First-principles data

hexagonal Pd₂PtRh (space group #194) by r2SCAN meta-GGA -> colour CIELAB (L*) 89, colour CIELAB (a*) 1, colour CIELAB (b*) 3, colour CIELAB (C*) 3
orthorhombic ScZr₅ (space group #38) by r2SCAN meta-GGA -> formation energy 0.00 eV per atom